the gas-phase ion-pair formation e⁻ + AsH2Ph → AsHPh⁺ + H⁻ + e⁻ was studied in r²SCAN-D4//ωB97X-D3(BJ) (remark: not checked against measurements), where its thermochemical threshold Eth(0 K) equals 9.82 eV.
the gas-phase dissociative electron attachment e⁻ + GeMe2(NMe2) → GeMe(NMe2) + CH3⁻ was studied in B2GP-PLYP-D3(BJ)//ωB97X-D3(BJ) (remark: not checked against measurements), where its thermochemical threshold Eth(0 K) equals 1.47 eV.
Within B2GP-PLYP-D3(BJ)//ωB97X-D3(BJ), the gas-phase dissociative electron attachment e⁻ + AlMe(OiPr) → Al(OiPr) + CH3⁻ (remark: not checked against measurements) is found to have a thermochemical threshold Eth(0 K) of 1.39 eV.
the gas-phase dissociative electron attachment e⁻ + SnCl2(NMe2) → SnCl(NMe2)⁻ + Cl was studied in ωB97M-V//ωB97X-D3(BJ) (remark: not checked against measurements), where its thermochemical threshold Eth(0 K) equals 1.34 eV.
Within CCSD(T)//ωB97X-D3(BJ), the appearance of O⁺ from gaseous OsO2Cl under electron impact (co-products: OsOCl + 2 e⁻) (remark: not checked against measurements; a large triples correction; includes a large, rough spin-orbit shift) is found to have a thermochemical threshold Eth(0 K) of 19.45 eV.
Within PBE0-D3(BJ)//ωB97X-D3(BJ), Cl⁻ formation from gaseous BCl2(OH) by electron-induced ion-pair dissociation, leaving BCl(OH)⁺ (remark: not checked against measurements) is found to have a thermochemical threshold Eth(0 K) of 8.70 eV.
the gas-phase dissociative electron attachment e⁻ + Sn(nBu)Cl3 → Sn(nBu)Cl2 + Cl⁻ was studied in r²SCAN-D4//ωB97X-D3(BJ) (remark: not checked against measurements), where its thermochemical threshold Eth(0 K) equals 0.14 eV.
Within B2GP-PLYP-D3(BJ)//ωB97X-D3(BJ), the gas-phase ion-pair formation e⁻ + GeHF → GeF⁺ + H⁻ + e⁻ (remark: not checked against measurements) is found to have a thermochemical threshold Eth(0 K) of 9.71 eV.
Within r²SCAN-D4//ωB97X-D3(BJ), the gas-phase dissociative electron attachment e⁻ + Htfac → CF3C(OH)CHCO + CH3⁻ (parent molecule: trifluoroacetylacetone (enol)) (remark: not checked against measurements) is found to have a thermochemical threshold Eth(0 K) of 3.74 eV.
Within PBE0-D3(BJ)//ωB97X-D3(BJ), the gas-phase dissociative electron attachment e⁻ + YI2 → YI + I⁻ (remark: not checked against measurements) is found to have a thermochemical threshold Eth(0 K) of 0.82 eV.
Within ωB97M-V//ωB97X-D3(BJ), the gas-phase dissociative electron attachment e⁻ + Mo(NtBu)Cl → MoCl + NtBu⁻ (remark: not checked against measurements) is found to have a thermochemical threshold Eth(0 K) of 4.21 eV.
Within PBE0-D3(BJ)//ωB97X-D3(BJ), the gas-phase dissociative ionization e⁻ + SeCl(SMe) → SeCl⁺ + SMe + 2 e⁻ (remark: not checked against measurements) is found to have a thermochemical threshold Eth(0 K) of 11.75 eV.
Within B2GP-PLYP-D3(BJ)//ωB97X-D3(BJ), the gas-phase ion-pair formation e⁻ + AlMe2(OAc) → AlMe(OAc)⁺ + CH3⁻ + e⁻ (remark: not checked against measurements) is found to have a thermochemical threshold Eth(0 K) of 9.61 eV.
the process e⁻ + Rh(NO) → Rh⁻ + NO (DEA, gas phase) was studied in B2GP-PLYP-D3(BJ)//ωB97X-D3(BJ) (remark: not checked against measurements; an atom's spin-orbit lowering may be too small), where its thermochemical threshold Eth(0 K) equals 2.32 eV.
Within B2GP-PLYP-D3(BJ)//ωB97X-D3(BJ), the gas-phase dissociative electron attachment e⁻ + InMeI2 → InMeI⁻ + I (remark: not checked against measurements) is found to have a thermochemical threshold Eth(0 K) of 0.64 eV.
the gas-phase EI fragmentation TaF3Cl2 + e⁻ → [TaF2Cl2]⁺ + F + 2e⁻ was studied in r²SCAN-D4//ωB97X-D3(BJ) (remark: not checked against measurements), where its thermochemical threshold Eth(0 K) equals 13.11 eV.
the gas-phase dissociative ionization e⁻ + Nb(NtBu)(OH) → Nb(NtBu)⁺ + OH + 2 e⁻ was studied in r²SCAN-D4//ωB97X-D3(BJ) (remark: not checked against measurements; a ground state's spin is unsure), where its thermochemical threshold Eth(0 K) equals 11.21 eV.
the gas-phase reaction e + ZnH(OH) → OH⁺ + ZnH + 2e was studied in PBE0-D3(BJ)//ωB97X-D3(BJ) (remark: not checked against measurements), where its thermochemical threshold Eth(0 K) equals 17.14 eV.
Within PBE0-D3(BJ)//ωB97X-D3(BJ), the gas-phase ion-pair formation e⁻ + SiHMe → SiMe⁺ + H⁻ + e⁻ (remark: not checked against measurements) is found to have a thermochemical threshold Eth(0 K) of 9.57 eV.
Within PBE0-D3(BJ)//ωB97X-D3(BJ), the gas-phase ion-pair formation e⁻ + Hdmap → dmap⁺ (rearranged) + H⁻ + e⁻ (parent molecule: 1-dimethylamino-2-propanol, dmap: 1-dimethylamino-2-propoxyl radical) (remark: not checked against measurements) is found to have a thermochemical threshold Eth(0 K) of 8.59 eV.
Within CCSD(T)//ωB97X-D3(BJ), the appearance of Cl⁺ from gaseous GaFCl2 under electron impact (co-products: GaFCl + 2 e⁻) (remark: not checked against measurements) is found to have a thermochemical threshold Eth(0 K) of 17.07 eV.
Within r²SCAN-D4//ωB97X-D3(BJ), the gas-phase dissociative electron attachment e⁻ + Ir(allyl)(CO) → Ir(CO)⁻ + allyl (remark: not checked against measurements) is found to have a thermochemical threshold Eth(0 K) of 1.60 eV.
Br⁻ formation from gaseous AsOBr by electron-induced ion-pair dissociation, leaving AsO⁺ was studied in B2GP-PLYP-D3(BJ)//ωB97X-D3(BJ) (remark: not checked against measurements), where its thermochemical threshold Eth(0 K) equals 7.84 eV.
Within r²SCAN-D4//ωB97X-D3(BJ), the gas-phase dissociative electron attachment e⁻ + GaMe2(NCO) → GaMe2 + NCO⁻ (remark: not checked against measurements) is found to have a thermochemical threshold Eth(0 K) of 1.20 eV.
Within ωB97M-V//ωB97X-D3(BJ), the gas-phase dissociative ionization e⁻ + Y(SH)3 → Y(SH)2 + SH⁺ + 2 e⁻ (remark: not checked against measurements) is found to have a thermochemical threshold Eth(0 K) of 14.52 eV.
the appearance of I⁺ from gaseous CH2BrI under electron impact (co-products: CH2Br + 2 e⁻) was studied in r²SCAN-D4//ωB97X-D3(BJ), where its thermochemical threshold Eth(0 K) equals 12.36 eV.
Within CCSD(T)//ωB97X-D3(BJ), the appearance of S⁺ from gaseous WS3 under electron impact (co-products: WS2 + 2 e⁻) (remark: not checked against measurements; some of this molecule's thresholds have a large triples correction; a ground state's spin is unsure) is found to have a thermochemical threshold Eth(0 K) of 15.07 eV.
F⁻ formation from gaseous SnF4 by electron-induced ion-pair dissociation, leaving SnF3⁺ was studied in r²SCAN-D4//ωB97X-D3(BJ) (remark: not checked against measurements), where its thermochemical threshold Eth(0 K) equals 11.38 eV.
Within ωB97M-V//ωB97X-D3(BJ), the gas-phase ion-pair formation e⁻ + Cu(NH2)(acac) → Cu(NH2)⁺ + acac⁻ + e⁻ (acac: acetylacetonato) (remark: not checked against measurements) is found to have a thermochemical threshold Eth(0 K) of 8.35 eV.
the gas-phase dissociative ionization e⁻ + HfCl3(SMe) → HfCl3 + SMe⁺ + 2 e⁻ was studied in ωB97M-V//ωB97X-D3(BJ) (remark: not checked against measurements), where its thermochemical threshold Eth(0 K) equals 13.05 eV.
Within B2GP-PLYP-D3(BJ)//ωB97X-D3(BJ), the gas-phase dissociative ionization e⁻ + SnCl2(NMe2)2 → SnCl(NMe2)2⁺ + Cl + 2 e⁻ (remark: not checked against measurements; a ground state's spin is unsure) is found to have a thermochemical threshold Eth(0 K) of 10.54 eV.
Within B2GP-PLYP-D3(BJ)//ωB97X-D3(BJ), the gas-phase dissociative ionization e⁻ + 1-C6H12 → CH2CHCH2CH2CH2 + CH3⁺ + 2 e⁻ (parent molecule: 1-hexene) (remark: this method's mean absolute error is over its lab check's limit) is found to have a thermochemical threshold Eth(0 K) of 13.45 eV.